Calculated properties

We ran ωB97M-V/SMD//B3LYP-D4 on the second transition state in the aqueous cleavage of the Si-F bond of SiF3-F by NH3 (3 further explicit waters, etchant at 1 mol/L, associative path; at this point: 2 H transfers) and found that its Si(central)–F(leaving) Wiberg index is 0.56, its IAO charge on the central Si atom is 2.08 e and its partial charge on the leaving fluorine from intrinsic atomic orbital analysis is -0.63 e.
When the intermediate in the aqueous cleavage of the Si-F bond of Si(OSiH3)(OH)2-F (a cluster model of fluorinated SiO2) by water (helped by HF) (3 further explicit waters, etchant at 1 mol/L, associative path; at this point: adduct) is calculated with ωB97M-V/SMD//B3LYP-D4, the Si(central)–F(leaving) Wiberg index is 0.49, the IAO charge on the central Si atom is 1.92 e and the partial charge on the leaving fluorine from intrinsic atomic orbital analysis is -0.64 e.
We ran ωB97M-V/SMD//B3LYP-D4 on the second transition state in the aqueous cleavage of the Si-F bond of Si(OH)F2-F by water (3 further explicit waters, in pure water, associative path; at this point: H transfer) and found that its Si(central)–F(leaving) Wiberg index is 0.51, its IAO charge on the central Si atom is 2.02 e and its partial charge on the leaving fluorine from intrinsic atomic orbital analysis is -0.66 e.
When the second intermediate in the aqueous cleavage of the Si-F bond of Si(OH)F2-F by water (helped by HF) (3 further explicit waters, etchant at 1 mol/L, associative path; at this point: adduct) is calculated with ωB97M-V/SMD//B3LYP-D4, the Si(central)–F(leaving) Wiberg index is 0.60, the IAO charge on the central Si atom is 2.02 e and the partial charge on the leaving fluorine from intrinsic atomic orbital analysis is -0.60 e.
We ran ωB97M-V/SMD//B3LYP-D4 on the first transition state in the aqueous cleavage of the Si-F bond of Si(OSiH3)(OH)2-F (a cluster model of fluorinated SiO2) by OH⁻ (3 further explicit waters, etchant at 1 mol/L, associative path; at this point: Si-O forms and 2 H transfers) and found that its Si(central)–F(leaving) Wiberg index is 0.53, its IAO charge on the central Si atom is 1.92 e, its partial charge on the leaving fluorine from intrinsic atomic orbital analysis is -0.64 e and its Wiberg bond index (WBI) for the incipient Si–O bond is 0.28.
We ran ωB97M-V/SMD//B3LYP-D4 on the second intermediate in the aqueous cleavage of the Si-F bond of Si(OH)F2-F by water (3 further explicit waters, in pure water, associative path; at this point: adduct) and found that its Si(central)–F(leaving) Wiberg index is 0.49, its IAO charge on the central Si atom is 2.01 e and its partial charge on the leaving fluorine from intrinsic atomic orbital analysis is -0.63 e.
When the second transition state in the aqueous cleavage of the Si-F bond of Si(SiH3)3-F (a cluster model of silicon after a halogen's etch) by water (helped by F⁻) (3 further explicit waters, etchant at 1 mol/L, associative path; at this point: Si-F breaks) is calculated with ωB97M-V/SMD//B3LYP-D4, the Si(central)–F(leaving) Wiberg index is 0.19, the IAO charge on the central Si atom is 0.63 e and the partial charge on the leaving fluorine from intrinsic atomic orbital analysis is -0.69 e.
We ran ωB97M-V/SMD//B3LYP-D4 on the first intermediate in the aqueous cleavage of the Si-F bond of Si(OSiH3)(OH)2-F (a cluster model of fluorinated SiO2) by water (3 further explicit waters, in pure water, associative path; at this point: adduct) and found that its Si(central)–F(leaving) Wiberg index is 0.50, its IAO charge on the central Si atom is 1.92 e and its partial charge on the leaving fluorine from intrinsic atomic orbital analysis is -0.64 e.
When the second intermediate in the aqueous cleavage of the Si-F bond of Si(OH)2F-F by acid hydrolysis with H3O⁺ (3 further explicit waters, etchant at 1 mol/L, associative path; at this point: adduct) is calculated with ωB97M-V/SMD//B3LYP-D4, the Si(central)–F(leaving) Wiberg index is 0.50, the IAO charge on the central Si atom is 1.98 e and the partial charge on the leaving fluorine from intrinsic atomic orbital analysis is -0.65 e.
We ran ωB97M-V/SMD//B3LYP-D4 on the first transition state in the aqueous cleavage of the Si-F bond of Si(SiH3)3-F (a cluster model of silicon after a halogen's etch) by OH⁻ (3 further explicit waters, etchant at 1 mol/L, associative path; at this point: Si-O forms and H transfer) and found that its Si(central)–F(leaving) Wiberg index is 0.49, its IAO charge on the central Si atom is 0.55 e, its partial charge on the leaving fluorine from intrinsic atomic orbital analysis is -0.65 e and its Wiberg bond index (WBI) for the incipient Si–O bond is 0.20.
When the first transition state in the aqueous cleavage of the Si-F bond of Si(OSiH3)3-F (a cluster model of fluorinated SiO2) by water (helped by H3PO4) (3 further explicit waters, etchant at 1 mol/L, associative path; at this point: Si-O forms) is calculated with ωB97M-V/SMD//B3LYP-D4, the Si(central)–F(leaving) Wiberg index is 0.55, the IAO charge on the central Si atom is 1.94 e, the partial charge on the leaving fluorine from intrinsic atomic orbital analysis is -0.60 e and the Wiberg bond index (WBI) for the incipient Si–O bond is 0.23.
We ran ωB97M-V/SMD//B3LYP-D4 on the second intermediate in the aqueous cleavage of the Si-F bond of SiH2(SiH3)-F (a cluster model of silicon after a halogen's etch) by water (3 further explicit waters, in pure water, associative path; at this point: adduct) and found that its Si(central)–F(leaving) Wiberg index is 0.42, its IAO charge on the central Si atom is 0.93 e, its partial charge on the leaving fluorine from intrinsic atomic orbital analysis is -0.69 e and its Wiberg bond index of the newly formed Si–O bond is 0.44.
When the second transition state in the aqueous cleavage of the Si-F bond of Si(OSiH3)3-F (a cluster model of fluorinated SiO2) by HO2⁻ (keeping its O-O bond) (3 further explicit waters, etchant at 1 mol/L, associative path; at this point: Si-F breaks) is calculated with ωB97M-V/SMD//B3LYP-D4, the Si(central)–F(leaving) Wiberg index is 0.16, the IAO charge on the central Si atom is 1.91 e and the partial charge on the leaving fluorine from intrinsic atomic orbital analysis is -0.64 e.
When the intermediate in the aqueous cleavage of the Si-F bond of Si(OH)2F-F by water (helped by HF) (3 further explicit waters, etchant at 1 mol/L, associative path; at this point: adduct) is calculated with ωB97M-V/SMD//B3LYP-D4, the Si(central)–F(leaving) Wiberg index is 0.53, the IAO charge on the central Si atom is 1.99 e and the partial charge on the leaving fluorine from intrinsic atomic orbital analysis is -0.64 e.
When the third transition state in the aqueous cleavage of the Si-F bond of Si(OSiH3)2(OH)-F (a cluster model of fluorinated SiO2) by water (3 further explicit waters, in pure water, associative path; at this point: Si-F breaks and 2 H transfers) is calculated with ωB97M-V/SMD//B3LYP-D4, the Si(central)–F(leaving) Wiberg index is 0.24, the IAO charge on the central Si atom is 1.90 e and the partial charge on the leaving fluorine from intrinsic atomic orbital analysis is -0.62 e.
We ran ωB97M-V/SMD//B3LYP-D4 on the third transition state in the aqueous cleavage of the Si-F bond of Si(OH)3-F by water (helped by F⁻) (3 further explicit waters, etchant at 1 mol/L, associative path; at this point: Si-F breaks and H transfer) and found that its Si(central)–F(leaving) Wiberg index is 0.23, its IAO charge on the central Si atom is 1.91 e and its partial charge on the leaving fluorine from intrinsic atomic orbital analysis is -0.69 e.
When the first transition state in the aqueous cleavage of the Si-F bond of Si(OH)3-F by water (helped by NH3) (3 further explicit waters, etchant at 1 mol/L, associative path; at this point: Si-O forms) is calculated with ωB97M-V/SMD//B3LYP-D4, the Si(central)–F(leaving) Wiberg index is 0.54, the IAO charge on the central Si atom is 1.94 e, the partial charge on the leaving fluorine from intrinsic atomic orbital analysis is -0.63 e and the Wiberg bond index (WBI) for the incipient Si–O bond is 0.25.
When the intermediate in the aqueous cleavage of the Si-F bond of Si(OH)3-F by water (helped by HF) (3 further explicit waters, etchant at 1 mol/L, associative path; at this point: adduct) is calculated with ωB97M-V/SMD//B3LYP-D4, the Si(central)–F(leaving) Wiberg index is 0.50, the IAO charge on the central Si atom is 1.92 e and the partial charge on the leaving fluorine from intrinsic atomic orbital analysis is -0.65 e.
We ran ωB97M-V/SMD//B3LYP-D4 on the second intermediate in the aqueous cleavage of the Si-F bond of Si(OSiH3)3-F (a cluster model of fluorinated SiO2) by water (helped by F⁻) (3 further explicit waters, etchant at 1 mol/L, associative path; at this point: adduct) and found that its Si(central)–F(leaving) Wiberg index is 0.48, its IAO charge on the central Si atom is 1.90 e and its partial charge on the leaving fluorine from intrinsic atomic orbital analysis is -0.65 e.
We ran ωB97M-V/SMD//B3LYP-D4 on Si(OH)F₂-F(aq) (prior to attack on the bond marked by the dash) and found that its Si(central)–F(leaving) Wiberg index is 0.66, its IAO charge on the central Si atom is 2.16 e, its partial charge on the leaving fluorine from intrinsic atomic orbital analysis is -0.57 e, its orbital energy of the HOMO is -13.021 eV and its LUMO level (possibly a diffuse orbital) is 0.587 eV.
When aqueous SiH3-F (before any attack on the bond shown by the dash) is calculated with ωB97M-V/SMD//B3LYP-D4, the Si(central)–F(leaving) Wiberg index is 0.61, the IAO charge on the central Si atom is 1.12 e, the partial charge on the leaving fluorine from intrinsic atomic orbital analysis is -0.60 e, the orbital energy of the HOMO is -11.943 eV and the LUMO level (possibly a diffuse orbital) is 1.063 eV.
When the intermediate in the aqueous cleavage of the Si-F bond of Si(OH)3-F by water (3 further explicit waters, in pure water, associative path; at this point: adduct) is calculated with ωB97M-V/SMD//B3LYP-D4, the Si(central)–F(leaving) Wiberg index is 0.48, the IAO charge on the central Si atom is 1.92 e and the partial charge on the leaving fluorine from intrinsic atomic orbital analysis is -0.66 e.